DFT results

CdO (cadmium monoxide) [I4/m], neutral oxygen-site vacancy (V_O), Cd-rich limit, 24-atom supercell by r2SCAN meta-GGA → defect formation enthalpy ΔH_f 0.49 eV
In3NAsSb [Imm2] by r2SCAN meta-GGA → near-Fermi-level density of states (DOS, window half-width ≈ 0.4 eV) 0.170 states/eV per atom
Mg2SeI2 [P-3m1], sheet, 2 layers by SCAN+rVV10 → energy of cleavage 0.18 J m-2
Ba2RuFeO6 [Fm-3m], fluorine substitutional on oxygen (F_O), on 1 of 24 sublattice sites by DFT (PBEsol) (remark: not the ground state; doubtful) → substitutional energy -1.78 eV
Ni5Al [P-62m], (10-10) surface, 3.7 Å film by DFT (PBEsol) → surface energy 2.74 J m-2
Bi2O2BrI [P4mm], 2D form, 1-layer slab by DFT-LDA → theoretical smallest direct gap 1.864 eV
NbSi2C3 [Cm], boron substitutional on carbon (B_C) (next to 2 Nb and 2 Si), on 1 of 15 sublattice sites by HSE06 hybrid DFT → near-Fermi-level density of states (DOS, window half-width ≈ 0.4 eV) 0.212 states/eV per atom
RhAgF6 [R-3] by MS-B86bl → near-Fermi-level density of states (DOS, window half-width ≈ 0.4 eV) 0.532 states/eV per atom, spin polarization P close to the Fermi level -63.65 %, maximum spin magnetic moment on a single atom 0.801 Bohr magnetons
Ba2As, (100) film, about 10 Å thick, with Ca for the outermost Ba by r2SCAN meta-GGA → electron work function 1.97 eV
Ga8P4AsNSb2 [Cm] by vdW-DF2 (remark: doubtful: it includes the strain energy of another functional's geometry) → ΔE_mix vs. P3m1 Ga4P2AsSb and P3m1 Ga4P2NSb -2.887 meV atom⁻¹
CoCu2Al4 [R-3m] by DFT (PBEsol) → near-Fermi-level density of states (DOS, window half-width ≈ 0.4 eV) 0.481 states/eV per atom, spin polarization P close to the Fermi level -13.01 %, maximum spin magnetic moment on a single atom 0.598 Bohr magnetons
CaMgAl [P-62m], indium substitutional on aluminum (In_Al) (next to 6 Ca and 3 Mg), on 1 of 9 sublattice sites by r2SCAN meta-GGA → substitutional energy -0.73 eV
Ba2HfTe4 [P21/m], Sc substituting for Hf, 1 in 4 by HSE06 hybrid DFT → theoretical max. energy gap near E_F 1.611 eV, theoretical energy gap between occupied and unoccupied states 0.000 eV
In4N2AsSb [Pmm2], neutral Sb vacancy, 32-atom cell by DFT (PBEsol) → near-Fermi-level density of states (DOS, window half-width ≈ 0.4 eV) 0.222 states/eV per atom
1T-vanadium(IV) selenide by rev-vdW-DF2 → near-Fermi-level density of states (DOS, window half-width ≈ 0.4 eV) 0.652 states/eV per atom, spin polarization P close to the Fermi level 6.50 %, maximum spin magnetic moment on a single atom 0.571 Bohr magnetons
TiMoS2Te2 [P-6m2], neutral tellurium-on-titanium antisite defect (Te_Ti), periodic cell with 24 atoms by r2SCAN+D3(BJ) → near-Fermi-level density of states (DOS, window half-width ≈ 0.4 eV) 0.455 states/eV per atom, net spin magnetic moment per cell 0.009 Bohr magnetons, maximum spin magnetic moment on a single atom 0.001 Bohr magnetons